{"formula": "RbCoHfS3", "sg": "#11", "xc": "r2SCAN", "formation enthalpy [eV/atom]": -1.43}
{"formula": "Al2Te2Se", "sg": "#44", "xc": "r2SCAN+rVV10 shifted to the HSE06 gap", "refractive index extrapolated to infinite wavelength": 2.55, "high-frequency relative permittivity": 6.52, "RI at 589 nm": 2.74, "birefringence in the long-wavelength limit": 0.016, "birefringence value (Δn) at λ = 589 nm": 0.019, "direct absorption onset at α = 1 μm⁻¹ [eV]": 3.04}
{"formula": "La3SI7", "sg": "#156", "xc": "r2SCAN+rVV10", "calculated min. direct gap (incl. SOC) [eV]": 2.80}
{"formula": "InSnBr2F", "sg": "P21/m", "xc": "r2SCAN+rVV10", "E_hull [meV/atom]": 45, "cohesive energy Ec [eV/atom]": 3.24, "volumetric mass density [g/cm³]": 5.01, "formation enthalpy with spin-orbit coupling [eV/atom]": -1.239}